DFT results

Calculations on silver tetrachloroaluminate (AgAlCl4) (I-4) with MS2 yield an electron effective mass m* of 0.56 m0.
With DFT (LDA), we obtain for CsTlCaBrI3 (Imm2) an electron effective mass m* of 0.76 m0.